KSr2YPtZn3 in P-3m1 by r2SCAN+rVV10 => particle elongation (Gibbs–Wulff construction) 1, relative area of the most exposed facet family in the Wulff construction 68 %, mean specific surface energy of the Wulff polyhedron 0.35 J m-2
Sr2MgTeO6 in R-3, start: r²SCAN by GW (G0W0@r2SCAN) => computed energy band gap 5.63 eV
Dy3Ni7B2 in P63/mmc by DFT-r2SCAN => mass per unit volume 9.83 g/cc, ΔE vs. competing phases -19 meV atom⁻¹, density of states at the Fermi level 0.47 per eV per atom
Rb3SrIO6 in R-3c by DFT-r2SCAN => G-modulus 22 GPa, Young's modulus 56 GPa
Cu3Cd2Si in P4132 by DFT-r2SCAN => atomic volume 14.5 Å3/atom
Zn23PdO24 in C2/m, (010)-oriented surface by DFT-r2SCAN => E_surf 0.79 J m-2
Hg2WMoO8 in Pc by DFT-r2SCAN => magnetization M 0.00 Bohr magnetons per atom
KCo2S2 in I4/mmm by DFT-r2SCAN => atomic volume 18.4 Å3/atom
Hf3GaB3Bi2 in P321 by DFT-PBEsol => atomic volume 17.3 Å3/atom
tetragonal perovskite PbVO3 by DFT-r2SCAN => formation energy from the elements -2.14 eV atom⁻¹
BaCo3N2 in P-3m1 by DFT-r2SCAN => formation energy from the elements -0.13 eV atom⁻¹
K5LiPb3I12 in P2/m by HSEsol => computed energy band gap 3.47 eV
NiAlTe2 in P-3m1, (0001)-oriented surface, no spin by r2SCAN+rVV10 => E_surf 0.13 J m-2
FeAl in P21/m, (010) surface by DFT-r2SCAN => E_surf 1.66 J m-2
Mo2CoAs3 in P63/mmc by DFT-r2SCAN => G-modulus 109 GPa, Young's modulus 272 GPa
Mn3Al2Si4 in C222 by DFT-r2SCAN => formation energy from the elements -0.20 eV atom⁻¹